Simulation summary

crystal; space group; theory; remark; formation energy [eV atom⁻¹]
ScCo₆InN₂; P4/mmm; RPBE; doubtful: it includes the strain energy of another functional's geometry; -0.02